Calculated properties

Li₂Fe₃MoO₈ (C2) / r2SCAN+U / site magnetic moment (max.): 3.95 μB / μ_0M_s: 0.08 T / energy gain of the FM state over the most stable alternative spin configuration: -8 meV per magnetic atom